{"formula": "orthorhombic InHg2CsSe4", "sg": "I222", "case": "(001)-oriented surface, 13.8 Å thick layer", "xc": "DFT-HSE06", "calculated VBM–CBM gap [eV]": 2.62}
{"formula": "triclinic Al2In5As7", "sg": "P1", "case": "neutral Al-site vacancy (VAl) (site 2 of 2), 28-site supercell, all Δμ = 0 relative to the elemental phases", "xc": "DFT-HSE06", "remark": "doubtful: it includes the strain energy of another functional's geometry", "defect formation enthalpy ΔHf [eV]": 4.74}
{"formula": "monoclinic Rb2AsSnH", "sg": "P2_1/m", "xc": "DFT-HSE06", "density [g/cc]": 3.787, "mean nearest-neighbour distance [Å]": 2.420, "cell parameter a [Å]": 7.020, "b lattice parameter [Å]": 4.180, "unit-cell parameter c [Å]": 11.18, "cell angle beta (conventional cell) [degrees]": 102.2}
{"formula": "PtCu6Zn", "sg": "P4/mmm", "case": "neutral Pt-on-Cu antisite (site 1 of 2), 32-atom cell, from the pure elements", "xc": "r²SCAN+SOC", "defect formation enthalpy ΔHf [eV]": -0.30}
{"formula": "hexagonal Sn2Al3FeY3", "sg": "P-62m", "case": "(10-10)-oriented surface, 18.6 Å thick layer", "xc": "mBEEF", "remark": "doubtful: it includes the strain energy of another functional's geometry", "surface energy [J/m^2]": 1.12}
{"formula": "MgZn2HgTe4", "sg": "I-4", "xc": "DFT-PBEsol", "ΔHf [eV atom⁻¹]": -0.43}
{"formula": "monoclinic Cr5W", "sg": "C2/m", "xc": "DFT-r2SCAN", "electronic DOS in a window of about ±0.2 eV centered on the Fermi energy [states/eV per atom]": 0.594}
{"formula": "tetragonal PtTa4", "sg": "I4/m", "case": "(100)-oriented surface, 3.5 Å thick layer", "xc": "DFT-HSE06", "remark": "doubtful: it includes the strain energy of another functional's geometry", "surface energy [J/m^2]": 2.49}
{"formula": "tetragonal Mn2LaBSi2", "sg": "P4/mmm", "case": "Si-site Ga (GaSi), 1-in-8 replacement", "xc": "HISS", "electronic DOS in a window of about ±0.4 eV centered on the Fermi energy [states/eV per atom]": 0.155, "electron spin polarization in an energy window around EF [%]": 29.65, "total magnetic moment per cell [μB]": 8.458, "largest local spin magnetic moment μ_spin [μB]": 1.518}
{"formula": "tetragonal Ba2TeH2", "sg": "I4/mmm", "xc": "DFT-PBEsol", "second-order elastic constant C33 [GPa]": 41.23, "second-order elastic constant C44 [GPa]": 18.05, "νH": 0.271, "longitudinal acoustic velocity (polycrystalline average) [km/s]": 3.313, "transverse elastic wave velocity in the polycrystal [km/s]": 1.856, "θD from the mean sound velocity [K]": 208.7}
{"formula": "tetragonal Al2CuNi2Pt", "sg": "P4mm", "case": "(110)-oriented surface, 8.2 Å thick layer", "xc": "MACE-MPA-0 (machine-learned potential)", "surface energy [J/m^2]": 1.36}
{"formula": "monoclinic CoFeTe4", "sg": "P2/m", "xc": "HSE12", "calculated VBM–CBM gap [eV]": 0.00}